{"compound": "LiAlO2", "space_group": "P63/mmc", "system": "at 4 GPa", "method": "M05-2X", "calculated smallest valence-to-conduction band gap at the same k-point [eV]": 8.775}
{"compound": "Ta-V-Ni-In compound TaVNi12In2", "space_group": "I4/mmm, tetragonal", "method": "MS-PBEl", "DOS within ~0.4 eV of E_F [states/eV per atom]": 0.598}